DFT results

Q: What does ωB97M-V//ωB97X-D3(BJ) give for the gas-phase dissociative electron attachment e⁻ + RhMe(CO) → RhMe⁻ + CO (remark: not checked against measurements)?
A: The thermochemical threshold energy at 0 K is 1.03 eV.

Q: What does r²SCAN-D4//ωB97X-D3(BJ) give for the gas-phase dissociative ionization e⁻ + SiF2(NHtBu) → SiF(NHtBu) + F⁺ + 2 e⁻ (remark: not checked against measurements)?
A: The thermochemical threshold energy at 0 K is 22.31 eV.

Q: What does ωB97M-V//ωB97X-D3(BJ) give for the gas-phase dissociative ionization e⁻ + GeH2(OMe2) → GeH2 + Me2O⁺ + 2 e⁻ (remark: not checked against measurements)?
A: The thermochemical threshold energy at 0 K is 10.42 eV.

Q: What does B2GP-PLYP-D3(BJ)//ωB97X-D3(BJ) give for OH⁻ formation from gaseous CoF(OH) by electron-induced ion-pair dissociation, leaving CoF⁺ (remark: not checked against measurements; an electronic state is unsure)?
A: The thermochemical threshold energy at 0 K is 11.14 eV.